First-principles data

a 3-layer stack of MoSi2N4 in AbBcBbA CaAbAaC AcCbCcA stacking, sites lettered from the bottom, anions in capitals by HSE06 on r2SCAN+rVV10 geometries (remark: not checked against measurements) -> valence band maximum at the Γ point with respect to the top-surface vacuum level -5.816 eV, fraction of the VBM probability density in layer 1 from the bottom 3 %, fraction of the VBM probability density in layer 2 from the bottom 58 %, fraction of the VBM probability density in layer 3 from the bottom 39 %, vacuum-aligned CBM at K (top-side vacuum reference) -3.618 eV, proportion of the conduction-band-edge state localised in layer 1 from the bottom 100 %
W substituting for one Cu atom at a depth of 2.1 Å in Cu(111) by rev-vdW-DF2 (remark: this method missed its lab check on pure metals) -> substitutional formation energy E_form (W supplied by solid tungsten, Cu removed to solid copper) 2.26 eV, segregation energy ΔE_seg referenced to a like site 4.1 Å beneath the surface (negative values favour this site) 0.10 eV